Computed values

compound  case  method  remark  result
freestanding (110)-oriented tetragonal HfO₂ (P42/nmc) thin film with a thickness of 6 cation layers  Miller indices referred to a 3.6 × 3.6 × 5.2 Å cell, 3 H₂O adsorbed per 26 Å² surface cell on each side  LDA on r²SCAN+rVV10 geometries  the same calculation in r2SCAN+rVV10 missed its lab check; the bare film was held to its symmetry  total-energy change on adsorption per H₂O added to the pristine slab (negative if stabilizing) -1.858 eV
isolated slab with 8 metal-atom layers built from bulk ferroelectric Pca21 ZrO₂ in the (011) orientation  polar axis [001], adsorbates: F⁻ (positive face) and H⁺ (negative face), 1 each per 38 Å²  HSE06 on r²SCAN+rVV10 geometries  not checked against measurements; rough, as the bare film leaves this phase  adsorption energy ΔE_ads of HF on the bare slab, normalized per pair of surface charges added (negative if stabilizing) -1.161 eV
freestanding (112)-oriented tetragonal Hf₀.₅Zr₀.₅O₂ (P42/nmc) thin film with a thickness of 8 cation layers  Miller indices referred to a 3.6 × 3.6 × 5.2 Å cell, alternating Hf and Zr planes, 3 HF adsorbed per 37 Å² cell on each surface  one-shot HSE06 on r²SCAN+rVV10 orbitals and geometries  not checked against measurements; it may have no barrier to the lower form; rough, as the bare film leaves this phase; only metastable  total-energy change on adsorption per HF added to the pristine slab (negative if stabilizing) -1.779 eV
a free-standing (0001) film of 4 cation layers cut from wurtzite (P63mc) ZnO  2×2 cell, with 1 × (O²⁻ added on the positive face and O²⁻ taken off on the negative face) per 36 Å² cell  one-shot HSE06 on r²SCAN+rVV10 orbitals and geometries  not checked against measurements; rough, as the bare film leaves this phase  total-energy difference from the pristine slab per charge pair introduced at the surfaces (negative = stabilizing) 1.453 eV